| Crystal | Case | Method | Remark | Transition-state energy (relative to the separated reactants) [eV] | Activation barrier (from the adsorbed state) [eV] | Shift of the transition-state energy by the inhibitor (inhibited less uninhibited surface, each at its best site) [eV] | Reaction energy (from the separated reactants to the adsorbed products) [eV] |
|---|---|---|---|---|---|---|---|
| a-SiO2 with a surface OH coverage of 4.1 per nm² | reaction O-H* + RuO4 → O-RuO3(OH)* at a full inhibitor layer of butyl(dimethylamino)dimethylsilane (bound by SiMe2(nBu)(NMe2) + H* → SiC6H15* + C2H7N; 2.1 per nm²), cell footprint 1.45 nm² | optB88-vdW//r²SCAN+rVV10 | not checked against measurements; one patch of a glass that a learned potential made; the slab has a lower form | 0.89 | 1.57 | 0.36 | 0.71 |